Formula & Symmetry & Case & Theory & Remark & Mean electron effective mass [electron masses] \\
\hline
cubic rubidium tribromoplumbate & - & - & GGA-PBE & - & 0.22 \\
cubic perovskite calcium metastannate & - & - & LDA & - & 0.22 \\
zinc thallium gallium oxide ZnTlGaO4 & R3m & at a pressure of 1.5 GPa & SCAN & - & 0.17 \\
BaCaTiSnO6 & I-4 & same cell size and shape as SrCaTiSnO6 & GGA-PBE & - & 0.78 \\
silver aluminum platinum oxide AgAlPt3O8 & R3m & biaxially strained by +1% in the (0001) plane & GGA-PBEsol & - & 1.08 \\
Sr3SO6 & Cmcm & at a pressure of 2 GPa & LDA & - & 0.52 \\
InBiSb4Se6Te3 & - & sheet & r²SCAN+D4 & doubtful & 0.59 \\
GeSi2N4 & Pm & uniaxially strained by +1.5% along [100], zero transverse strain & GFN1-xTB (tight binding) & doubtful & 1.25 \\